monoclinic Lu1 Pt4 Zr1 [C2/m] was studied in SevenNet-l3i5 (machine-learned potential), where its formation energy equals -1.1 eV per atom.
A neutral O vacancy (next to 1 Nb and 2 V) in VNbO4 [P21/c] (36-atom cell) was studied in r2SCAN, where its density of states within about 0.4 eV of the Fermi level equals 0.285 states/eV per atom, its spin polarisation near the Fermi level equals 79.36 %, its net spin moment of the cell equals 13.99 μB and its largest spin moment on one atom equals 1.540 μB.
monoclinic Ge1 Ni2 Pd4 Sn2 [Pm] was studied in optB88-vdW, where its formation energy equals -0.3 eV per atom.
Within EAM (force field), hexagonal Co1 Mg2 [P6_222] (remark: doubtful: it relaxed to a cell whose proportions differ from the given one's by over 8%) is found to have a volume of 19 Å³ per atom.
The (110) surface of chalcopyrite CdSnP2 [I-42d] (6.3 Å film) was studied in HSE06@PBE, where its electron affinity equals 4.6 eV. When CdSnP2 (chalcopyrite, I-42d) is measured, the electron affinity is 4.41 eV.
A neutral Si-site vacancy (V_Si) in hexagonal Si1 Th1 [P6_3/mmc] (32 atoms/cell) was studied in r2SCAN, where its density of states within about 0.4 eV of the Fermi level equals 0.403 states/eV per atom.
Within HSE06@PBE, a (010) slab of orthorhombic As2 Mg1 Si1 [Pna2_1] (4.2 Å slab) is found to have an ionization potential of 6.0 eV.
monoclinic Al1 Ga3 In2 N6 [C2/m] was studied in LDA (remark: doubtful), where its mean electron effective mass equals 0.25 electron masses.